- bond scission of adsorbed CCH$_{2}$CH$_{2}$CHCCH$_{2}$CHC that gives CCH$_{2}$CH$_{2}$CCCH$_{2}$CHC* and H* on iridium (211): harmonic transition-state theory on optB88-vdW//rev-vdW-DF2 (remark: the same calculation in rev-vdW-DF2 missed its lab check on barriers) log10 k$_{f}$(200 °C) in s⁻¹ 2.0, log10 k$_{f}$(300 °C) in s⁻¹ 4.0, log10 k$_{f}$(400 °C) in s⁻¹ 5.3, log10 of the backward rate constant in site⁻¹ s⁻¹ at 300 °C and unit coverages -2.6
- gas-phase reaction Ca(iPr-amd)2 + H2O → Ca(OH)(iPr-amd) + HiPr-amd, iPr-amd: N,N'-diisopropylacetamidinato: ωB97M-V//PBE0-D3(BJ) (remark: not checked against measurements; the saddle lies below the separated products; the reactants first form a complex; the barrier from the reactants' complex may be much higher) ΔH‡ (298 K), one step, relative to separated reactants -69.7 kJ/mol, apparent Gibbs free energy barrier of the single step at 298 K and 1 bar, relative to infinitely separated reactants -18 kJ/mol, apparent Gibbs free energy barrier of the single step at 500 K and 1 bar, relative to infinitely separated reactants 18 kJ/mol, apparent Gibbs free energy barrier of the single step at 700 K and 1 bar, relative to infinitely separated reactants 53 kJ/mol
- wurtzite ZnO with Li on 25% of the cation sites and B on 25% of the cation sites, stress-free, one quasi-random Zn24Li12B12O48 cell: DFT-HSE06 (remark: the same calculation in r2SCAN+rVV10 missed its lab check) ε$_{∞}$,⊥ 3.11, ion-clamped dielectric constant parallel to c 3.13
- LaPd$_{2}$Si$_{2}$ (I4/mmm, tetragonal): DFT-r2SCAN (remark: not checked against measurements) ballistic conductance per unit area across the (001) plane 0.735 ×10¹⁵ S/m², ballistic conductance per unit area across the (100) plane 0.524 ×10¹⁵ S/m², ballistic conductance per unit area across the (110) plane 0.514 ×10¹⁵ S/m², ballistic conductance per unit area across the (101) plane 0.585 ×10¹⁵ S/m², ballistic conductance per unit area across the (111) plane 0.545 ×10¹⁵ S/m², ⟨G/A⟩ in the ballistic limit, averaged over all plane normals 0.615 ×10¹⁵ S/m²
- gaseous CH, name: methylidyne: PBE0-D3(BJ)//ωB97X-D3(BJ) adiabatic ionisation energy 10.99 eV
- Nb (Im$\bar{3}$m, cubic), freestanding 0.94-nm-thick (110)-oriented thin film, 4-layer slab: DFT-r2SCAN (remark: not checked against measurements) energy ΔE above the bulk crystalline phase (T = 0 K) 0.532 eV/atom, excess energy per unit nominal surface area at 0 K 2.19 J/m²
- gas-phase dissociation TiF2(NMe2)2 → TiF2(NMe2) + NMe2: B2GP-PLYP-D3(BJ)//ωB97X-D3(BJ) (remark: not checked against measurements) ΔE$_{diss}$(0 K) 3.34 eV
- c-Si, substitutional Ag (Ag$_\text{Si}$), overall spin moment 1 μB when the defect charge is 0, 2 μB when it is -1: DFT-HSE06 (remark: the spin is unsure; such energies were too low in their lab check) vertical emission energy for recombination of a conduction band electron with the defect in charge state 0 0.36 eV, optical ionization energy (vertical) for electron detrapping from charge -1 0.56 eV, vertical emission energy for recombination of a valence band hole with the defect in charge state -1 0.58 eV, vertical optical transition energy for hole ionization at q = 0 0.78 eV
- amorphous SiO2 with 4.1 OH per nm², reaction O-[C5H13O2Si]* + Hf(OtBu)4 → O-Hf(OtBu)3* + [C5H13O2Si]OtBu (Hf(OtBu)4 = tetrakis(tert-butoxo)hafnium) at a full inhibitor layer of trimethoxy(propyl)silane (bound by Si(nPr)(OMe)3 + H* → SiC5H13O2* + CH4O; 2.8 per nm²), less one molecule per cell,, 1.45 nm² cell, gas at 10 Pa: transition-state theory on rev-vdW-DF2//r2SCAN+rVV10 (remark: not checked against measurements; an unconfirmed saddle; crowded by its periodic images; one patch of a glass that a learned potential made; the slab has a lower form; with estimated vibrations) log k (base 10, k in s⁻¹) for the surface reaction from the adsorbed state at 250 °C -17.3
- the reaction MoN(CO)* → MoN* + CO* on Mo(110): rev-vdW-DF2 (remark: this method puts whole depositions too far uphill) ΔE$_{r}$ (each adsorbed species calculated separately) 0.60 eV
- amorphous gallium zinc oxide with an atomic Ga:Zn ratio of 1:5, Zn atom (neighbours O at 1.93, 1.97 and 2.01 Å; nearest metal Zn at 2.93 Å; 1.97 Å from the defect) at an O vacancy (charge +1; the missing O was bonded to 2 Ga and 1 Zn; nearest metals Ga at 1.6 Å, Zn at 2.0 Å, Ga at 2.9 Å, Zn at 3.0 Å and Ga at 3.4 Å): LAK on r2SCAN geometries (remark: not checked against measurements; a learned potential made the glass; the isotropic part lacks core polarization; this form is never the stable one in HSE06) a$_{iso}$(⁶⁷Zn) 37.8 MHz, ⁶⁷Zn hyperfine coupling A$_{xx}$ (smallest-magnitude principal value) 30.9 MHz, ⁶⁷Zn HFC tensor principal value of intermediate magnitude 32.4 MHz, ⁶⁷Zn hyperfine tensor eigenvalue of greatest magnitude 50.2 MHz
- N_O defect in amorphous Ga$_{2}$O$_{3}$, O site, d(Ga–O) = 1.86, 1.86, 1.91 Å in the defect-free cell: DD-PBE0 (remark: a learned potential made the glass; not checked against measurements, and a related check on crystals missed; one site in one model; includes a lasting rearrangement of the glass) E$_{c}$ − ε(+1/-1) 1.75 eV, ε(+1/-1) − E$_{v}$ 3.23 eV
- amorphous oxide with a metal composition of In:Ga:Zn = 2:1:1, In atom (with a share of the trapped electrons; neighbours O at 2.15, 2.18, 2.19, 2.22 and 2.33 Å; nearest metal Ga at 3.06 Å; 2.11 Å from the defect) at an O vacancy (charge 0; the missing O was bonded to 2 In and 2 Zn; nearest metals Zn at 1.6 Å, Zn at 1.9 Å, In at 2.1 Å, In at 2.5 Å and Ga at 3.4 Å): r2SCAN ΔSCF (remark: not checked against measurements; a learned potential made the glass) core-electron binding energy shift ΔCEBE of In 3d from the In mean in the defect-free film -0.23 eV
- Pt (Fm-3m), free-standing 0.44 nm diameter [111] nanowire, 7 atoms per repeat: DFT-PBEsol largest atomic moment, m$_{max}$ 0.76 μ_B, lowest site magnetic moment (largest moment taken as positive) 0.21 μ_B, sum of local magnetic moments per 7-atom cell 4.77 μ_B
- clean ruthenium (0001) surface, dichlorobis(cyclopentadienyl)hafnium adsorbed on a full inhibitor layer of bis(dimethylamino)dimethylsilane (bound by SiMe2(NMe2)2 → SiC6H17N2* + ½ H2; 1.9 per nm²), less one molecule per cell,, 10 Pa gas pressure, 1.57 nm² cell: transition-state theory on rev-vdW-DF2//r2SCAN+rVV10 (remark: not checked against measurements; with estimated vibrations) log10 of the equilibrium fractional coverage of the molecular (non-dissociated) precursor state at 250 °C, ignoring its reactions -4.6
- fluorinated hexagonal wurtzite (P6_3mc) ZnO(10$\bar{1}$0) with 11.9 F/nm², ligand transfer F* + Zn(C2H5)2 → C2H5* + ZnF(C2H5), which hands C2H5 to a top Zn atom (originally bonded to 4 F and 1 O), 1.34 nm² supercell: rev-vdW-DF2//r2SCAN+rVV10 (remark: not checked against measurements; its electronic state is in doubt; the surface is metastable, as it has a lower form) adsorption energy E$_{ads}$ prior to reaction, with negative values for exothermic adsorption -0.55 eV
- amorphous Si$_{3}$N$_{4}$ with 4.3 NH$_{2}$ and 4.3 NH per 100 Å² of surface, reaction C2H3O2* + H2 → AcOH + H* at a full inhibitor layer of acetic acid (bound by AcOH + NH2* → C2H3O2* + NH3; 4.3 per nm²), 10 Pa gas pressure, 1.16 nm² cell: transition-state theory on rev-vdW-DF2//r2SCAN+rVV10 (remark: r2SCAN+rVV10 missed its lab check on layers' densities and losses; its edge-sharing tetrahedra may be unusually reactive; one patch of a glass that a learned potential made; the slab has a lower form) k$_{B}$ T² d ln k/dT for the reaction from the adsorbed state at 250 °C 1.93 eV, log k (base 10, k in s⁻¹) for the surface reaction from the adsorbed state at 250 °C -9.4, log10(k$_{rev}$/s⁻¹) at 250 °C -2.2, k$_{B}$ T² d ln k$_{des}$/dT for the gaseous product at 250 °C 0.57 eV, log10 k in s⁻¹ for the product desorption step at 250 °C 11.2, log10 of the reactive sticking probability at 250 °C -22.0
- CH$_{2}$C(N)NH$_{2}$ on the Ni/Si-terminated (111) surface of NiSi: RPBE//rev-vdW-DF2 (remark: the same calculation in rev-vdW-DF2 missed its lab check) ΔE$_{f}$ (vs. CH$_{4}$(g), NH$_{3}$(g), H$_{2}$(g)) 2.61 eV
- clean TiN(100) surface, (2,4-dimethylpentadienyl)(ethylcyclopentadienyl)ruthenium adsorbed on a full inhibitor layer of trimethoxy(propyl)silane (bound by Si(nPr)(OMe)3 → SiC5H13O2* + CH3O*; 1.7 per nm²), 10 Pa gas pressure, 1.78 nm² cell: transition-state theory on r2SCAN+rVV10 (remark: not checked against measurements; its electronic state is in doubt; with estimated vibrations) log10 of the equilibrium fractional coverage of the molecular (non-dissociated) precursor state at 250 °C, ignoring its reactions -9.6
- amorphous In-Ga-Zn oxide (In:Ga:Zn = 5:1:6), In atom (bonded to 6 O; to 5 O without the defect; 3.96 Å from the defect) at an O vacancy holding one H (charge +1; as H on metal; the missing O was bonded to 1 In and 3 Zn; nearest metals Zn at 1.8 Å, In at 2.1 Å, Zn at 2.4 Å, Zn at 2.4 Å and In at 3.6 Å): DFT-r2SCAN (remark: such values missed their lab check, which had only other elements; a learned potential made the glass) ¹¹⁵In nuclear quadrupole coupling constant (C_Q) -183 MHz, asymmetry η$_{Q}$ of the quadrupole coupling tensor 0.49
- atomic Cl adsorbed on fluorinated rutile TiO2(110), with 5.2 terminal F and 5.2 bridging F per nm², coverage 0.87 per nm²: rev-vdW-DF2//r2SCAN+rVV10 (remark: not checked against measurements; a self-trapped state could be lower; the gap nearly closes, so it's sensitive to the cell and method; depends on the slab's thickness; the surface is metastable, as it has a lower form; a bond of the surface opens) adsorption energy (negative if bound) -0.80 eV, adsorption energy using one-half the total energy of free Cl$_{2}$ as the zero 0.62 eV
- the gas-phase dissociative ionization e⁻ + Hf(OMe)4(NHMe2) → Hf(OMe)3(NHMe2)⁺ + OCH3 + 2 e⁻: ωB97M-V//ωB97X-D3(BJ) (remark: not checked against measurements) thermodynamic threshold energy at 0 K 9.08 eV
- reaction CH* → C* + H* on Si-terminated ZrSi2(021) (axes c < a < b): RPBE//rev-vdW-DF2 reaction barrier measured from the adsorbed reactant 1.65 eV
- InGaZnO$_{4}$ (R3m) containing 3.1×10²¹ cm⁻³ of W_In defects (25% of In sites), gallium and zinc occupying different crystal layers, neutral dopant superlattice, r2SCAN cell parameters of the undoped host, SOC excluded: DFT-r2SCAN (remark: not checked against measurements; dopant states pin the Fermi level, so the carrier count is an estimate) dopant-induced VB edge shift (host-core reference) -0.013 eV, unfolded spectral weight of the valence band maximum 98 %, W contribution to the valence band maximum 0.2 %, VBM spin splitting (minority − majority) 0.007 eV, ΔE$_{CBM}$ (doped minus undoped, host cores aligned) 0.111 eV, band-unfolding weight of the CBM state 82 %